r2SCAN+rVV10 gives the reaction Ge-Se + HCl → Ge-Cl + H-Se of one molecule with one Ge-Se bond in amorphous GeSe2 (at one 2.44 Å bond picked for a low transition state, with the attacked Ge bonded to 2 Se, and the leaving Se to 2 Ge at an angle of 94° to the bond, with the molecule beside it, before it reacts) (remark: a learned potential made the glass) a Bader charge on Ge at the site of attack of 0.71 e, a Bader charge on the leaving Se atom of -0.55 e, a q_Bader(Cl of the molecule) of -0.43 e and a q_Bader(transferred H) of 0.32 e.
LAK on r2SCAN geometries predicts that anatase TiO2 (I41/amd) with F on 0.781% of the O sites (4.6×10²⁰ cm⁻³) (periodic array of neutral dopants, at the undoped r2SCAN lattice, no spin-orbit coupling) (remark: not checked against measurements) has an electron–dopant scattering potential (rms matrix element × cell volume) for states 0.66 Å⁻¹ apart and 0.12 eV from the band edge of 4 eV Å³.
HISS predicts that a near-interface Ge vacancy in SiO2/Ge(001) (depth 2.0 Å in Ge (interface 1), site coordinated by 4 Ge) (remark: one site in one model; not converged with the cell's size; the same calculation in HSE06 missed its lab check) has an effective Hubbard correlation energy U of the defect at charge -1 of 0.07 eV, an effective Hubbard correlation energy U of the defect at charge -2 of 0.86 eV and an effective Hubbard correlation energy U of the defect at charge -3 of 0.31 eV.
r2SCAN+rVV10 predicts that the reaction Al(CH3)2* → AlCH3* + CH3* (decomposition of an adsorbed fragment; the group's CH3 moves to a surface Ga atom that is bonded to its site, and its Al atom bonds to a surface As atom that is two bonds from its site) at two bonded surface atoms (Ga-CH3 and As-Al(CH3)2) on GaAs (110) surface, otherwise clean (surface cell area 1.35 nm²) (remark: the surface rearranged as it relaxed) has a d(C–Ga) at the TS (bond formed) of 2.03 Å, a d(Al–As) at the TS (bond formed) of 2.47 Å, a TS bond length of the Al–C bond that is cleaved of 2.67 Å and a lower bound on the TS imaginary frequency of 59 cm-1.
r2SCAN meta-GGA predicts that an O atom (bonded to 2 In and 1 Ga; 3.32 Å from the defect) at an O vacancy holding one H (charge -1; as H on metal; the missing O was bonded to 1 In, 1 Ga and 2 Zn; nearest metals Ga at 1.8 Å, Zn at 2.1 Å, In at 2.4 Å, Zn at 2.7 Å and Ga at 3.2 Å) in amorphous In-Ga-Zn oxide (In:Ga:Zn = 3:2:1) (remark: such values missed their lab check; a learned potential made the glass; it may ionize in a larger cell; metals trap two of the electrons, and in HSE06 such forms are almost never as stable as charge +1) has a ¹⁷O quadrupolar coupling constant C_Q of 3.96 MHz and an asymmetry parameter of the nuclear quadrupole interaction of 0.43.
DFT (PBEsol) predicts that the band of the symmetric Al-C stretch of CH2 bonded to Al and C (mixed with the Hf-O stretch of OH bonded to Al and Hf; one mode per cell) at the reacting site after the step O-H* + AlEt3 → O-AlEt2* + C2H6 on (-111) facet of monoclinic HfO2 hydroxylated to 2.3 terminal and 2.3 bridging OH sites per nm² (1.3 nm² supercell) (remark: not checked against measurements; the product may have lower forms) has an IIR per cell (E ⊥ surface) of 1.0 km/mol.
binary-encounter-Bethe (BEB) theory on Hartree-Fock orbitals with an ωB97M-V threshold predicts that gaseous GaCl2(iPr-amd) (name: dichloro(N,N'-diisopropylacetamidinato)gallium) (remark: not checked against measurements) has an electron-impact TICS at 10 eV of 0.268 Å², an electron-impact TICS at 12 eV of 0.713 Å², an electron-impact TICS at 15 eV of 3.22 Å², an electron-impact TICS at 20 eV of 9.96 Å², an electron-impact TICS at 30 eV of 20.3 Å² and an electron-impact TICS at 50 eV of 29.3 Å².
r2SCAN meta-GGA gives a Ga atom (bonded to 5 O; 3.85 Å from the defect) at an O vacancy holding one H (charge +1; as H on metal; the missing O was bonded to 2 Ga; nearest metals Ga at 1.8 Å, Ga at 2.4 Å, Zn at 2.7 Å, Ga at 2.9 Å and Zn at 3.0 Å) in amorphous multicomponent oxide with In, Ga and Zn cations in a mole ratio of 1:4:1 (remark: not checked against measurements; a learned potential made the glass; without the cell's charged background, about 0.2 eV higher per unit of positive charge; with the core hole its sign may differ) a Ga 1s binding energy shift in the initial-state approximation, relative to the Ga mean in the pristine film of 0.08 eV and an initial-state Ga 1s core-level shift (CLS) from the same atom's binding energy in the pristine structure of 0.11 eV.
harmonic transition-state theory on rev-vdW-DF2 predicts that the decomposition of SiClI* into SiI* and Cl* over Si/Ti-terminated TiSi2(131) in the C54 phase (lattice constants ordered a < b < c) (remark: this method missed its lab check on barriers; no saddle was found on the path) has a log10(kf/s⁻¹) at 200 °C of 13.0, a log10(kf/s⁻¹) at 300 °C of 13.1, a log10(kf/s⁻¹) at 400 °C of 13.1 and a lg(k_rev/s⁻¹) at 300 °C, site-normalised, unit coverages of 7.7.
PBEsol ΔSCF on HSE06 geometries gives an O atom (bonded to 4 Al at 1.86 to 1.95 Å; 5.0 Å from the defect's centre; 5.2 Å into the amorphous Al2O3 from the interface) at an O vacancy (charge +2; 1.9 Å into the amorphous Al2O3 from the interface) in a stack of amorphous Al2O3 film on bixbyite-phase In2O3(001) (remark: atoms' shifts narrowly missed their lab check; one small model of the interface; includes a wider rearrangement of the stack; includes this model's interface dipole) a core-level O 1s binding-energy shift (relative to the mean line inside the bixbyite In2O3 without the defect) of 2.12 eV, an initial-state part of the O 1s shift (relative to the mean line inside the bixbyite In2O3 without the defect) of 0.72 eV and a final-state (screening) part of the O 1s shift (relative to the mean line inside the bixbyite In2O3 without the defect) of 1.40 eV.
HSE06-D3(BJ)//r2SCAN+rVV10 gives the reaction Ga-O-H* + Sn(NMe2)4 → Ga-O-Sn(NMe2)3* + HNMe2 (next cycle's ligand exchange; following O-H* + GaMe3 → O-GaMe2* + CH4 and then O-GaMe2* + H2O → O-GaMe(OH)* + CH4 and then O-GaMe(OH)* + H2O → O-Ga(OH)2* + CH4; the grafted Ga is bonded to one O and one OH of the surface) on (101) surface of α-cristobalite SiO2 with 4.9 Q³ silanols per nm² (1.63 nm² surface cell) (remark: the starting surface has a lower form) a slab LUMO energy relative to vacuum after the reaction step (any gaseous product removed) of -1.77 eV.
BEEF-vdW on rev-vdW-DF2 geometries predicts that an ordered monolayer of the phosphonic acid C18H39O3P (R-PO(OH)2 → RPO3H* + H*, R = octadecyl, H* on a surface anion) on bare m-ZrO2(001) surface (Γ = 2.48 molecules nm⁻², 2/cell) (remark: this kind of calculation missed its lab check; such changes were mostly too negative; the surface may rebuild to a lower form; protons moved, so the layer isn't quite the equation's product; includes a rearrangement of the surface) has a ΔWF upon coating (vacuum-level offset, band bending not included) of -1.43 eV.